Ti-Cu compound TiCu2 (P63/mmc), (10-10) face, 8.3-Å-thick slab / r²SCAN / specific surface energy 1.87 J/m^2
PtTe5 (Cmmm), Sb substituting for Pt, 1 in 6 / r²SCAN / unit cell dimension a 4.096 Å / b lattice parameter 15.06 Å / c 6.150 Å / avg. dopant–NN distance (6 neighbors) 3.102 Å / ΔV_atom/V_atom -0.137 %
niobium vanadium oxide Nb3VO8 (C2/m) / r²SCAN / magnetization M 0.16 μB/atom
Br3 Cl3 Hg1 In1 Tl1 (P1) / SevenNet-l3i5 (machine-learned potential) / polycrystalline transverse sound velocity 0.932 km/s / Debye temperature from elastic constants 94.59 K
stannite-type Cu2ZnSiTe4, Mo-on-Si substitution (MoSi), 1 out of 5 / PBEsol / substitution energy E_sub 1.66 eV
La2Pt4Ga3Si (C222), neutral Pt vacancy (site 3 of 3), 30-atom cell, from the pure elements / HSE06 (remark: doubtful: it includes the strain energy of another functional's geometry) / formation energy 3.06 eV
Ti-Ru compound Ti3Ru2 (P4/mmm), (101) face, 11.9-Å-thick slab / r²SCAN / DOS within ~0.2 eV of E_F 0.700 states/eV per atom
BaPd2Cd (Pmmn) / PBEsol / DOS within ~0.4 eV of E_F 0.402 states/eV per atom
hcp Al (P63/mmc), Ge substituting for Al, 3.12% Ge / HSE06 / DOS within ~0.4 eV of E_F 0.363 states/eV per atom
Cd1 Cu2 Ge1 S1 Se3(010) surface (Cm), 16.0-Å-thick slab / HSE06 / EA 4.48 eV
thallium manganese tin telluride Tl2MnSnTe4 (I-42m) / r²SCANh (remark: not the ground state) / calculated width of the largest electronic gap close to E_F 1.167 eV / calculated E_gap (HOMO-LUMO) 1.167 eV / highest spin moment of any atom 4.609 μ_B
barium hexaboride (BaB6) (Pm-3m) / HSE06 / calculated width of the largest electronic gap close to E_F 0.422 eV / calculated E_gap (HOMO-LUMO) 0.422 eV
Y-Fe-Sn compound Y6FeSn2 (P-62m) / PBEsol+SOC / DOS within ~0.2 eV of E_F 0.835 states/eV per atom / highest spin moment of any atom 1.413 μ_B / maximum absolute m_orb over all atomic sites 0.037 μ_B
Ta2CN (Cmc21), neutral C-on-N antisite, 32-atom cell, from the pure elements / r²SCAN+D3(BJ)-ATM (remark: doubtful: it includes the strain energy of another functional's geometry) / formation energy 2.24 eV
Ge2 Si3 Sn1(010) surface (Cm), 6.0 Å layer with hydrogen surface passivation / vdW-DF2 / EA 3.57 eV
scandium cobalt arsenide Sc2CoAs (Amm2), Zn-on-As substitution (ZnAs), 1 out of 6 / r²SCAN / unit cell dimension a 3.914 Å / b lattice parameter 3.571 Å / c 9.938 Å / avg. dopant–NN distance (9 neighbors) 2.733 Å / ΔV_atom/V_atom 0.245 %
molybdenum cobalt phosphide MoCoP (Pnma), (100) face, 8.6-Å-thick slab / SevenNet-l3i5 (machine-learned potential) / specific surface energy 2.39 J/m^2
strontium niobium nitride Sr2NbN3 (C2/c), (001) face, 12.5-Å-thick slab / PBEsol / ionisation energy 4.09 eV
Sc-Fe-Ir-Rh compound ScFeIrRh (F-43m) / PET-OMat-S (machine-learned potential) / B_0 173 GPa
scandium phosphide Sc3P2 (Pnma), (010) face, 7.5-Å-thick slab / r²SCAN / average nearest-neighbor distance 2.598 Å / separation of the film's two opposite outermost atomic planes 5.959 Å / minimum interatomic distance 2.558 Å
NaHg2GaO4 (I-42m) / r²SCAN / effective mass of electrons 0.11 mₑ
Td-tungsten telluride, nanosheet, 1-layer / HSE06 (remark: doubtful: it includes the strain energy of another functional's geometry) / formation energy -0.16 eV per atom
iron silicide Fe15Si (Pm-3m) / LDA / DOS within ~0.4 eV of E_F 1.071 states/eV per atom / near-E_F spin polarization 20.34 % / highest spin moment of any atom 2.334 μ_B
C3 Hf5 N4 Zr2 (Cm), Se-on-N substitution (SeN) (site 3 of 4), 1 out of 12 / r²SCAN (remark: doubtful) / substitution energy E_sub 3.67 eV
BaMnP (P4/nmm), (100) surface, 3.8 Å film / PBEsol / average nearest-neighbor distance 2.505 Å / separation of the film's two opposite outermost atomic planes 2.444 Å / minimum interatomic distance 2.222 Å
Bi1 O4 Se2 Y3 (Amm2) / HSE06 / mixing energy relative to Bi2O2Se and Y2O2Se in the I4/mmm structure 1.606 meV per atom
Sr3Cu2Ge3 (Cmcm), neutral Ge interstitial, 32-atom cell / r²SCAN / DOS within ~0.4 eV of E_F 0.464 states/eV per atom
titanium molybdenum germanide Ti2MoGe2 (P4/mbm), (101) face, 12.3-Å-thick slab / LDA / E_vac − E_F 3.96 eV
Y-Ni-Sn compound Y5Ni2Sn (Fmmm), neutral Sn-on-Ni antisite defect (SnNi), periodic cell with 32 atoms / HSE06 / DOS within ~0.4 eV of E_F 0.745 states/eV per atom
Pt-Pd-Ni compound PtPdNi2 (R3m) / SevenNet-0 (machine-learned potential) / stiffness matrix element C44 51.40 GPa / Poisson's ratio ν_H in the Hill approximation 0.367 / longitudinal sound velocity v_l (polycrystalline) 4.710 km/s / polycrystalline transverse sound velocity 2.161 km/s / Debye temperature from elastic constants 305.0 K
Mg-Pd-Cu compound Mg3PdCu (Cmcm), (100) face, 8.9-Å-thick slab / PET-OMat-S (machine-learned potential) / specific surface energy 0.92 J/m^2
palladium tin selenide Pd5SnSe2, Ni-on-Pd substitution (NiPd) (10-fold site) in a sheet, 1 out of 20 / PBEsol / substitution energy E_sub 0.20 eV